RhAgHgGe in F-43m
functional: r2SCAN+rVV10
total magnetic moment per atom: 0.00 μB per atom

SnGeO4 in Cmmm
functional: B3LYP
total magnetic moment per atom: 0.00 μB per atom

BiB3S6 in Pa-3
functional: r2SCAN+rVV10
total magnetic moment per atom: 0.00 μB per atom

Zr2OsPd2Cd2 in I4/mmm
functional: DFT (r2SCAN)
total magnetic moment per atom: 0.00 μB per atom

MgRu30Zn4Si in P-1
functional: DFT (r2SCAN)
total magnetic moment per atom: 0.00 μB per atom

FeCo3Pt2 in P4/mmm
functional: DFT (r2SCAN)
total magnetic moment per atom: 1.59 μB per atom

Sc2Te3 in R-3m
functional: r2SCAN+D4
total magnetic moment per atom: 0.00 μB per atom

AgIrO3 in F-43m
functional: DFT (r2SCAN)
remark: the magnetic order is undecided
total magnetic moment per atom: 0.10 μB per atom

Ac2ScGaO6 in P2_1/c
functional: DFT (r2SCAN)
total magnetic moment per atom: 0.00 μB per atom

Sc6Mg2B8F in P3m1
functional: DFT-PBEsol
total magnetic moment per atom: 0.00 μB per atom

Ni4Cu4GaAl7 in P4mm
functional: DFT (r2SCAN)
total magnetic moment per atom: 0.00 μB per atom

PSeBr in P2_1/c
functional: r2SCAN+rVV10
total magnetic moment per atom: 0.00 μB per atom

In8As7NS32 in P-4
functional: r2SCAN+rVV10
total magnetic moment per atom: 0.00 μB per atom

ScPt2 in I4_1/amd
functional: DFT (r2SCAN)
total magnetic moment per atom: 0.00 μB per atom

Zn2AsI in I-42d
functional: DFT (r2SCAN)
total magnetic moment per atom: 0.00 μB per atom

ZrCu2As2 in P-3m1
functional: r2SCAN+rVV10
total magnetic moment per atom: 0.00 μB per atom

FeCo in Fd-3m
functional: DFT (r2SCAN)
total magnetic moment per atom: 2.34 μB per atom
expt.: FeCo (Pm-3m): saturation moment per atom = 2.42 μB (ordered alloy)

calcite-type gallium borate
functional: DFT (r2SCAN)
total magnetic moment per atom: 0.00 μB per atom

BaCaTi2O6 in C2/c
functional: hybrid DFT (HSE06)
total magnetic moment per atom: 0.00 μB per atom

Li7GaNb2O10 in P-1
functional: DFT (r2SCAN)
total magnetic moment per atom: 0.00 μB per atom

YRhMoO6 in Pna2_1
functional: DFT (r2SCAN)
total magnetic moment per atom: 0.00 μB per atom

Sr2MnTiO6 in P4/mbm
functional: DFT (r2SCAN)
total magnetic moment per atom: 0.00 μB per atom

InAlP2 in Pmc2_1
functional: r2SCAN+rVV10
total magnetic moment per atom: 0.00 μB per atom

MgBeAlF7 in P2_1/c
functional: hybrid DFT (HSE06)
total magnetic moment per atom: 0.00 μB per atom